DFT results

At the RPBE level, Cu diffusion along the Σ19 (331)[1-10] symmetric tilt grain boundary in fcc Al (remark: the same calculation in r2SCAN missed its lab check) shows an activation energy for migration of the Cu–vacancy pair on Al sites along [11̄0] of 0.47 eV, an activation energy for migration of the Cu–vacancy pair on Al sites along [116̄] of 0.75 eV, a diffusion barrier of the Cu interstitial or interstitialcy along [11̄0] of 0.18 eV and a diffusion barrier of the Cu interstitial or interstitialcy along [116̄] of 1.05 eV.